DFT results

Crystal  Symmetry  Case  Functional  Remark  Net spin on the atom (in its Voronoi cell) [electrons]
3C-SiC  F-43m  P on Si's site next to a vacancy of Si, 3C polytype, charge -1, spin 1, about Cs symmetry, nucleus: Si with 4 C at 1.82 to 1.91 Å, 3.67 Å from the atom with the most spin  r2SCAN on HSE06 geometries  -  0.001
monoclinic HfO2  P21/c  N on O's site next to interstitial Li, charge +1, spin 1/2, on the O site with 3 Hf at a mean 2.08 Å, about C1 symmetry, nucleus: Hf with 6 O at 2.05 to 2.24 Å and 1 N at 2.14 Å, 2.14 Å from the atom with the most spin  DD-PBE0 on HSE06 geometries  this charge is never the stable one  0.004